Computed values

We ran rev-vdW-DF2 on a parallel bilayer of BN midway between Ab Bc and Ab Ca stacking (at -2% biaxial strain, sites lettered from the bottom, anions in capitals) (remark: not checked against measurements; sensitive to the choice of valence shells) and found that its energy relative to Ab Bc stacking is 3.83 meV per unit cell and its interlayer spacing between the facing atomic planes is 3.316 Å.